DFT results

bare (110)-oriented molybdenum surface, surface Mo atom (bonded to H and 10 Mo; level with the adsorbate-free surface's top heavy atom; one of 3 alike) beside the adsorbed product of the step OH* → O* + H* (earlier: OH is adsorbed alone), θ = 0.89 nm⁻²; PBEsol ΔSCF on r2SCAN+rVV10 geometries (remark: the product may have lower forms); Mo 3d5/2 binding energy (referenced to the Fermi level, calibrated to one measured line) 227.66 eV; Mo 3d5/2 binding energy shift relative to the substrate peak -0.24 eV
bare (110)-oriented tungsten surface, Mo atom (in Cl2MoO; bonded to O and 2 Cl, and to 2 W of the surface) of the adsorbed product of the step MoO2Cl2 → MoOCl2* + O*, θ = 0.88 nm⁻²; r2SCAN ΔSCF on r2SCAN+rVV10 geometries (remark: its lab check passed, but had no case like this; its calibration, in a metal, may not carry over; the product may have lower forms; less sure for a transition metal in a compound); Mo 3d5/2 binding energy (referenced to the Fermi level, calibrated to one measured line) 228.00 eV